{"formula": "MnOF", "sg": "P4₁2₁2", "xc": "r2SCAN+U", "bulk/shear modulus ratio": 2.50, "vl [km s⁻¹]": 7.50, "sound velocity vT (shear mode) [km s⁻¹]": 3.83, "Debye velocity [km s⁻¹]": 4.29, "ΘD [K]": 578, "theoretical minimum κL [W/m-K]": 1.7}
{"formula": "MnAgZn₄", "sg": "P4/mmm", "xc": "r2SCAN", "largest spin magnetic moment in an atom-centered sphere [μB]": 3.84}